francium rubidium zinc oxide FrRb5Zn2O5 (space group Cm, #8) by r2SCAN meta-GGA -> nearest-neighbour Zn–O distance 1.87 angstrom, nearest-neighbour Rb–O distance 2.69 angstrom, nearest-neighbour Fr–O distance 3.07 angstrom